Calculated properties

Within rev-vdW-DF2, the reaction H2* → 2 H* on Ru(0001) precovered with 1.3 dmbd per nm² (1.59 nm² cell, dmbd: 2,3-dimethylbutadiene) is found to have a length of the breaking H-H bond at the TS of 1.14 Å, an imaginary frequency of the transition state (magnitude, rigid slab) of 710 cm^-1, a net QTAIM charge on the adsorbate in the transition state of -0.14 e and a zero-point vibrational energy correction to the forward reaction barrier of -0.07 eV.
the reaction H2* → 2 H* on Al-terminated Al3Ta(110) was studied in rev-vdW-DF2, where its length of the breaking H-H bond at the TS equals 1.22 Å, its imaginary frequency of the transition state (magnitude, rigid slab) equals 1314 cm^-1, its net QTAIM charge on the adsorbate in the transition state equals -0.97 e and its zero-point vibrational energy correction to the forward reaction barrier equals -0.04 eV.
Within rev-vdW-DF2, the reaction H2* → 2 H* on Al-terminated θ-CuAl2(001) precovered with 15.7 Al per nm² (1.46 nm² cell) (remark: the surface itself rearranges) is found to have a length of the breaking H-H bond at the TS of 1.16 Å, an imaginary frequency of the transition state (magnitude, rigid slab) of 1193 cm^-1, a net QTAIM charge on the adsorbate in the transition state of -0.85 e and a zero-point vibrational energy correction to the forward reaction barrier of -0.06 eV.
the reaction H2* + Cl* → HCl* + H* on Si-terminated C49-TiSi2(021) (axes a < c < b) was studied in rev-vdW-DF2, where its length of the breaking H-H bond at the TS equals 0.86 Å, its r(H···Cl) of the newly forming bond in the transition structure equals 1.77 Å, its imaginary frequency of the transition state (magnitude, rigid slab) equals 377 cm^-1, its net QTAIM charge on the adsorbate in the transition state equals -0.67 e and its zero-point vibrational energy correction to the forward reaction barrier equals 0.03 eV.
the reaction H2* → 2 H* on Si-terminated ZrSi2(021) (axes c < a < b) was studied in rev-vdW-DF2, where its length of the breaking H-H bond at the TS equals 1.20 Å, its imaginary frequency of the transition state (magnitude, rigid slab) equals 1205 cm^-1, its net QTAIM charge on the adsorbate in the transition state equals -0.48 e and its zero-point vibrational energy correction to the forward reaction barrier equals -0.12 eV.
the surface dissociation step H₂(ad) → 2 H(ad) on rhodium(111) with a pre-existing iodine coverage of 6.0 atoms per nm² (1.01 nm² cell) was studied in rev-vdW-DF2, where its length of the breaking H-H bond at the TS equals 1.15 Å, its imaginary frequency of the transition state (magnitude, rigid slab) equals 682 cm^-1, its net QTAIM charge on the adsorbate in the transition state equals 0.00 e and its zero-point vibrational energy correction to the forward reaction barrier equals -0.06 eV.